When TaPt3 [Pm-3m] is calculated with rev-vdW-DF2, the lowest optical phonon at the zone centre (negative if imaginary) is 100.3 cm⁻¹.